DFT results

h-boron nitride, interstitial Ag by r2SCAN+rVV10 with HSE06 band edges (remark: a lower state may be missing; a further charge may be stable) => maximum stable charge state, q$_{max}$ 1 e, lowest stable charge state -1 e
Si (silicon), Se on a lattice site by DD-RSH-CAM (remark: a further charge may be stable) => maximum stable charge state, q$_{max}$ 2 e, lowest stable charge state 0.00 e
InAs (indium arsenide), Ge-on-As substitution by r2SCAN+rVV10 with HSE06 band edges (remark: this method missed its lab check) => maximum stable charge state, q$_{max}$ 0.00 e, lowest stable charge state -1 e
ordered Hf$_{0.5}$Zr$_{0.5}$O$_{2}$ in P2$_{1}$, N-on-O substitution, an ordered alloy, on the 2a site with 2 Zr + 1 Hf + 1 O neighbours at a mean 2.21 Å by r2SCAN with HSE06 band edges (remark: a further charge may be stable; a charge may not be stable; the carriers may be the host's own; this method missed its lab check) => maximum stable charge state, q$_{max}$ 5 e
GaP (gallium phosphide), interstitial Fe by DD-RSH-CAM (remark: a lower state may be missing; this method missed its lab check) => maximum stable charge state, q$_{max}$ 2 e, lowest stable charge state 0.00 e
rutile tin dioxide, Si-on-O substitution by r2SCAN with HSE06 band edges (remark: a further charge may be stable) => maximum stable charge state, q$_{max}$ 6 e, lowest stable charge state 3 e
B$_{4}$C (boron carbide) in Cm, H-on-C substitution, on the 2a site with 4 B neighbours at a mean 1.56 Å by DD-RSH-CAM (remark: this method missed its lab check) => maximum stable charge state, q$_{max}$ 1 e, lowest stable charge state -1 e
4H-silicon carbide, F-on-C substitution, on the 2b site with 4 Si neighbours at a mean 1.88 Å by HSE06 (remark: a further charge may be stable) => maximum stable charge state, q$_{max}$ 3 e, lowest stable charge state -1 e
sapphire (aluminum oxide), interstitial Ni by HSE06 (remark: a lower state may be missing; this method missed its lab check) => maximum stable charge state, q$_{max}$ 3 e, lowest stable charge state -2 e
cubic boron arsenide, P-on-B substitution by HSE06 => maximum stable charge state, q$_{max}$ 2 e, lowest stable charge state 0.00 e
MgO (magnesium oxide), Se-on-O substitution by r2SCAN with HSE06 band edges (remark: a further charge may be stable; a charge may not be stable; the carriers may be the host's own) => maximum stable charge state, q$_{max}$ 4 e
GeAsSe in Pnna, interstitial P by HSE06 (remark: a lower state may be missing; the guest may have taken a host atom's site; a charge may not be stable; a further charge may be stable; this method missed its lab check) => maximum stable charge state, q$_{max}$ 3 e